DFT results

Compound  Space group  Case  Method  Remark  Result
CH3CCHC(CH2)O* → CH2CCHC(CH2)O* + H* on Al/Cu-terminated η2-CuAl(001) (axes b < c < a)  -  -  rev-vdW-DF2  -  dTS(C-H), breaking bond 1.58 Å; rigid-slab imaginary frequency at the first-order saddle point, given as a positive number 1160 cm^-1; total net Bader charge of the adsorbed species in the TS geometry -2.15 e; ZPVE correction to the forward barrier height -0.19 eV
a-In-Ga-O (cation ratio In:Ga = 1:2)  -  O atom (neighbours Ga at 1.81 Å (which has 4 O), Ga at 1.87 Å (4 O), In at 2.17 Å (4 O); 2.36 Å from the defect) at interstitial H (charge -1; as H on metal; nearest metals Ga at 1.8 Å, In at 2.0 Å, In at 2.7 Å, Ga at 3.2 Å and In at 3.4 Å)  r2SCAN meta-GGA  such values missed their lab check; a learned potential made the glass; usually not the lowest form at this charge  ¹⁷O quadrupolar coupling constant C_Q 4.91 MHz; asymmetry parameter of the nuclear quadrupole interaction 0.42
hydroxylated α-cristobalite SiO2(101) (single silanols, 4.9 OH/nm²)  -  band of the Si-O stretch of O bonded to Hf and Si (mixed with the Hf-O stretch of O bonded to Hf and Si; one mode per cell) at the reacting site after the step Hf-O-H* + Hf(NMe2)4 → Hf-O-Hf(NMe2)3* + HNMe2 (earlier: HfCl4 binds at O-H and loses Cl as HCl, then H2O replaces the grafted group's Cl with OH, releasing HCl (three times)), 1.6 nm² surface cell  r2SCAN+rVV10  such values missed their lab check in r2SCAN+rVV10; the product may have lower forms  harmonic vibrational frequency 1048 cm^-1; harmonic frequency with H replaced by D 1042 cm^-1
amorphous Ga-Zn oxide (Ga:Zn = 1:2)  -  O atom (bonded to 1 Ga and 2 Zn; 3.62 Å from the defect) at an O vacancy (charge +2; the missing O was bonded to 1 Ga and 2 Zn; nearest metals Zn at 2.1 Å, Zn at 2.1 Å, Ga at 2.5 Å, Zn at 2.9 Å and Zn at 3.3 Å)  HSE06 on r2SCAN geometries  such values missed their lab check; a learned potential made the glass; includes a lasting rearrangement of the glass  ¹⁷O quadrupolar coupling constant C_Q 4.82 MHz
interstitial O near the interface of orthorhombic Hf0.5Zr0.5O2(100) on amorphous Al2O3  -  0.6 Å into the orthorhombic Hf0.5Zr0.5O2 from interface 1, bonded to 1 Al + 1 Hf + 1 O + 1 Zr at charge +2, bonded to 1 Al + 1 Hf + 1 Zr at charge -2  HSE06 hybrid DFT  one site in one model; the defect moves or rebonds away from this site  total spin magnetic moment (q = -2) 0.00 μ_B; d(O–Al), shortest bond of the O atom, q = -2 1.817 Å; q_IAO(O), charge state -2 -0.79 e
isolated Bi adatom at a close-packed step edge of Ag(100)  -  -  transition-state theory on PBEsol with r2SCAN+rVV10's prefactor  the same calculation in r2SCAN+rVV10 missed its lab check on barriers; the prefactor is assumed, and may be tenfold off  per-path rate constant for interlayer exchange down the step at 25 °C 1000 s⁻¹; per-path rate constant for interlayer exchange down the step at 100 °C 71000 s⁻¹; per-path rate constant for interlayer exchange down the step at 250 °C 9.1e+06 s⁻¹; per-path rate constant for interlayer exchange down the step at 400 °C 1.3e+08 s⁻¹
the reaction AlH3(N(CH3)3)* → AlH3* + N(CH3)3* on Al-terminated γ-TiAl(110) precovered with 8.8 CH3 per nm²  -  1.37 nm² cell  harmonic transition-state theory on rev-vdW-DF2  this method missed its lab check on clean surfaces' barriers; the surface itself rearranges; counts from the reactant's rearranged layer; the search may have missed a lower arrangement of the layer; may include a further rebuilding of the surface; the layer is metastable; only an estimate, as no saddle converged; may be too fast, as any rise to the separated fragments isn't counted  log10 of the probability of reaction per impinging gas molecule at 300 °C, provided the layer does not block it 0.0
β-Si3N4(0001) (6.0 NH2/nm², 6.0 NH/nm²)  -  O atom (in C5H4F3O2, which has no bond to the surface; bonded to C; accepting 2 H bonds from N; one of 2 alike) of reacted trifluoroacetylacetone (enol) (split into C5H4F3O2 (with no bond to the surface) and H (on N)), areal coverage of 0.67 per square nanometer  r2SCAN on r2SCAN+rVV10 geometries  other products may be lower  ground-state Bader charge of O -1.23 e; final-state partial charge on O from Bader analysis, including the charge of the core hole -0.73 e; number of electrons gained by the adsorbate on core-hole formation from Bader analysis, which overestimates the charge transfer 0.10; spread of the O 1s initial-state shifts across like atoms (highest minus lowest) 0.06 eV
amorphous In-Ga-Zn oxide (In:Ga:Zn = 10:1:1)  -  O atom (neighbours In at 2.08 Å (which has 5 O), In at 2.18 Å (5 O), In at 2.25 Å (4 O), In at 2.37 Å (5 O); 2.96 Å from the defect) at an O vacancy holding one H (charge +1; as H on metal; the missing O was bonded to 2 In and 1 Ga; nearest metals In at 1.8 Å, In at 2.2 Å, Ga at 2.8 Å, In at 3.2 Å and In at 3.6 Å)  r2SCAN meta-GGA  not checked against measurements; a learned potential made the glass; without the cell's charged background, about 0.2 eV higher per unit of positive charge; with the core hole its sign may differ  initial-state ΔBE(O 1s) vs. the O mean in the defect-free film 0.28 eV; O 1s BE shift (initial state only, same atom, defective minus pristine) 0.44 eV
zinc blende Al0.67Sc0.33N with C on 2.08% of the anion sites and O on 2.08% of the anion sites  -  fully relaxed Al32Sc16CN46O supercell, one special quasi-random structure  DFT (PBEsol)  not checked against measurements  total energy relative to the wurtzite structure 105.9 meV per formula unit
pristine rutile TiO2(110)  -  N atom (in C6H18HfN3; bonded to 2 C and Hf, and to Ti of the surface; one of 2 alike) of reacted Hf(NMe2)4 (split into C6H18HfN3 (on O and Ti) and C2H6N (on Ti)), areal coverage of 0.87 per square nanometer  PBEsol ΔSCF on r2SCAN+rVV10 geometries  its lab check passed, but had no case like this; other products may be lower  N 1s core ionization energy (relative to the vacuum level of the surface with no adsorbate, calibrated using one experimental peak) 404.00 eV
interstitial O in amorphous In-Ga-Zn oxide (In:Ga:Zn = 2:1:1)  -  at a site where it rests at charge 0 as a peroxide ion, with O bonded to In at 2.25 Å, In at 2.34 Å, and O bonded to In at 2.23 Å, In at 2.29 Å, In at 2.30 Å, Fermi level at the conduction band minimum, against ½O2  r2SCAN meta-GGA  a learned potential made the glass; not checked against measurements, and a related check on crystals missed; one site in one model; includes a lasting rearrangement of the glass  E_form, charge state -2 -0.73 eV
gas-phase dissociative electron attachment e⁻ + Hf(allyl)(NMe2)3 → Hf(NMe2)3⁻ + allyl  -  -  B2GP-PLYP-D3(BJ)//ωB97X-D3(BJ)  not checked against measurements  thermochemical threshold at 0 K 2.85 eV
wurtzite GaN  -  point defect Zn_i, neutral charge state, defect density 1×10²⁰ cm⁻³  HSE06 (partly with r2SCAN force constants) + T-matrix and Boltzmann transport  the same calculation in r2SCAN missed its lab check  phonon thermal conductivity normal to the c-axis at 300 K 107 W/(m·K); c-axis lattice thermal conductivity κL at 300 K 94.0 W/(m·K)
wurtzite AlN  P63mc, No. 186  point defect Fe_Al, charge 0, spin 5/2, about C3v symmetry, nucleus: N with 3 Al at 1.88 Å and 1 Fe at 1.97 Å, 1.97 Å from the atom with the most spin  r2SCAN on HSE06 geometries  in a test radical the isotropic part was over 25% off the all-electron value  a_iso(¹⁴N) 5.23 MHz; axial part b of the ¹⁴N hyperfine interaction (A∥ = a_iso + 2b) 0.97 MHz
surface reaction SiH2Cl2* → SiHCl2* + H* on silicon-terminated CoSi2(111) precovered with 0.7 iPr-dad/nm²  -  1.49 nm² cell, iPr-dad: 1,4-diisopropyl-1,4-diazabutadiene  harmonic transition-state theory on rev-vdW-DF2  this method missed its lab check on clean surfaces' barriers; the saddle is mainly another motion than the bond's breaking  log10 of the forward rate coefficient in s⁻¹ at 200 °C 8.4; log10 of the forward rate coefficient in s⁻¹ at 300 °C 9.0; log10 of the forward rate coefficient in s⁻¹ at 400 °C 9.5; 300 °C reverse rate constant per site at unit coverages, log10(k/s⁻¹) -0.6; log10 of the probability of reaction per impinging gas molecule at 300 °C, provided the layer does not block it -3.1